When In3Sb2 (P-3m1) is calculated with r2SCAN meta-GGA, the minimum optical phonon frequency ω_min at the Γ point (imaginary modes negative) is 50.83 cm-1.
When ZnAlPS (R3m) is calculated with r2SCAN meta-GGA, the minimum optical phonon frequency ω_min at the Γ point (imaginary modes negative) is 91.65 cm-1, the orientationally averaged electronic relative permittivity εr,∞ is 6.337, the κph(300 K) perpendicular to the c axis is 22.41 W/m·K, the long-wavelength index of refraction (isotropic average) is 2.517 and the Δn (ne − no) is 0.006.
When Cd4S3Te (Cm) (-0.5% uniaxial strain along [100]) is calculated with GGA-PBEsol, the minimum optical phonon frequency ω_min at the Γ point (imaginary modes negative) is 29.11 cm-1.
When Zn₃SnTe₄ (No. 121) is calculated with GGA-PBEsol, the minimum optical phonon frequency ω_min at the Γ point (imaginary modes negative) is 23.32 cm-1.
We ran GGA-PBEsol on SnS₂ (No. 227) (under +1.8% shear between [001] and [110]) and found that its minimum optical phonon frequency ω_min at the Γ point (imaginary modes negative) is 56.44 cm-1.
We ran GGA-PBEsol on CaReF6 (R-3) and found that its minimum optical phonon frequency ω_min at the Γ point (imaginary modes negative) is 25.79 cm-1.
We ran GGA-PBEsol on LiBeP (P63/mmc) and found that its minimum optical phonon frequency ω_min at the Γ point (imaginary modes negative) is -135.1 cm-1.
Measurements on SiO2 (quartz, P3121) at ambient pressure find a thermal conductivity of 8.8 W/(m K) (283 K) and a thermal conductivity of 6.82 W/(m K) (single crystal, in the basal plane, 273 K). Measurements on SiO2 (α-quartz, P3121) at ambient pressure find a thermal conductivity of 12.1 W/(m K) (single crystal, along c). We ran GGA-PBEsol on quartz (SiO₂) (No. 154) (under 4 GPa) and found that its minimum optical phonon frequency ω_min at the Γ point (imaginary modes negative) is 140.8 cm-1, its direction-averaged lattice contribution to the thermal conductivity at room temperature is 10.04 W/m·K, its κph(300 K) perpendicular to the c axis is 6.979 W/m·K, its c-axis phonon thermal conductivity κph at room temperature is 16.15 W/m·K and its Tr(κL)/3 at room temperature with zero isotopic mass variance is 10.06 W/m·K.
When Ba₂LuPO₆ (No. 225) is calculated with PET-OMat-S (machine-learned potential), the minimum optical phonon frequency ω_min at the Γ point (imaginary modes negative) is 134.4 cm-1, the direction-averaged lattice contribution to the thermal conductivity at room temperature is 6.917 W/m·K and the Tr(κL)/3 at room temperature with zero isotopic mass variance is 6.936 W/m·K.
When CuIn₂AsTe₂ (No. 119) is calculated with r2SCAN meta-GGA, the minimum optical phonon frequency ω_min at the Γ point (imaginary modes negative) is 44.03 cm-1, the direction-averaged lattice contribution to the thermal conductivity at room temperature is 8.785 W/m·K, the κph(300 K) perpendicular to the c axis is 9.792 W/m·K and the Tr(κL)/3 at room temperature with zero isotopic mass variance is 8.887 W/m·K.
We ran PBEsol+SOC on LaYAgZn (No. 216) and found that its minimum optical phonon frequency ω_min at the Γ point (imaginary modes negative) is 76.99 cm-1.
When 211 MAX phase Hf₂AlC (using the Hf₂GaC cell parameters) is calculated with SevenNet-0 (machine-learned potential), the minimum optical phonon frequency ω_min at the Γ point (imaginary modes negative) is 40.18 cm-1.
When Y3LiAl2 (P4/mmm) (on the lattice of Sc3LiAl2) is calculated with GGA-PBEsol, the minimum optical phonon frequency ω_min at the Γ point (imaginary modes negative) is 99.23 cm-1.
When WSi (No. 129) (+2% strain along [100], no Poisson relaxation) is calculated with r2SCAN meta-GGA, the minimum optical phonon frequency ω_min at the Γ point (imaginary modes negative) is 166.9 cm-1.
When TaRhIr2 (P4/mmm) is calculated with GGA-PBEsol, the minimum optical phonon frequency ω_min at the Γ point (imaginary modes negative) is 128.2 cm-1, the e-ph resistivity at room temperature (I ∥ ab) is 7.840 μΩ·cm, the 300 K lattice-scattering resistivity along c is 8.490 μΩ·cm, the λe-ph is 0.211 and the conduction-electron mean free path at room temperature is 16.98 nm.
When Cu2Sb-type MnAlGe (No. 129) ([001] axis strained uniaxially by +2%) is calculated with SevenNet-0 (machine-learned potential), the minimum optical phonon frequency ω_min at the Γ point (imaginary modes negative) is 88.09 cm-1.